Simulation summary

| Formula | Case | Method | Remark | Result |
|---|---|---|---|---|
| SiO$_2$ (amorphous, Si-CH$_3$ coverage 4.1 nm⁻²) | Cl atom (bonded to Ta; Cl-Ta 2.31 Å; one of 4 alike) of intact adsorbed TaCl5, coverage 0.69 per nm² | PBEsol ΔSCF on r²SCAN+rVV10 geometries | not checked against measurements; one small patch, and a learned potential made the glass | ΔBE Cl 2p3/2 vs. gaseous TaCl$_5$ reference averaged over 5 Cl atoms bonded to Ta -1.86 eV |
| bare Ir(111) | Cl atom (bonded to 3 Ir of the surface) of the adsorbed product of the step TaCl5 → TaCl4* + Cl*, coverage 0.98 per nm² | RPBE ΔSCF on r²SCAN+rVV10 geometries | not checked against measurements; the product may have lower forms | ΔE$_B$(Cl 2p3/2) + Φ(adsorbate-free surface), relative to the average over 5 Cl bonded to Ta in gaseous TaCl$_5$ -1.70 eV |